Calculated properties

- CuFe₂InTe₄ (I4̄2m, No. 121): r²SCAN heat of formation -0.17 eV per atom
- Mn₂SnBi₂ (Ibam, No. 72): r²SCAN heat of formation 0.12 eV per atom
- Lu₂CrFeSi₄ (Amm2, No. 38): r²SCAN heat of formation -0.53 eV per atom
- RbNaNi₂F₆ (R32, No. 155): r2SCAN+rVV10 heat of formation -2.59 eV per atom
- Ba2Bi4O9 (Cm): r²SCAN heat of formation -1.66 eV per atom
- BiAs₂Te₃I₃ (P31m, No. 157): r²SCAN heat of formation -0.22 eV per atom
- Fe₃Co₄Si (Im3̄m, No. 229): r²SCAN heat of formation -0.29 eV per atom
- Ni₂MnF₆ (P4̄2₁m, No. 113): r2SCAN+U heat of formation -2.52 eV per atom